Simulation summary

La3PdAu2Hg2In [Amm2, no. 38] | r2SCAN | In 5p PDOS at EF (states/eV/In atom) 0.66
C14H13CuN5O2 [P-1, no. 2] | r2SCAN+rVV10 | mean atoms-in-molecules (AIM) basin volume for Cu 11.7 Å^3 | mean atoms-in-molecules (AIM) basin volume for C 9.3 Å^3 | mean atoms-in-molecules (AIM) basin volume for O 14.2 Å^3 | mean atoms-in-molecules (AIM) basin volume for N 13.6 Å^3 | mean atoms-in-molecules (AIM) basin volume for H 6.3 Å^3
Ba4Te3Br2 [C2/m, no. 12] | r2SCAN+rVV10 shifted to the HSE06 gap | 589 nm refractive index for polarization 60° off the c-axis 2.12 | index of refraction at 589 nm along a principal axis tilted 24° from a 2.22 | nb(589 nm) 2.23
Pd3Sb [Pmmn, no. 59] | r2SCAN | main component Vzz of the EFG tensor at Sb 2.72 ×10²¹ V/m² | EFG asymmetry parameter η at the Sb site 0.87 | magnitude of CQ(Sb) 35.7 MHz | highest Sb NQR frequency 9.65 MHz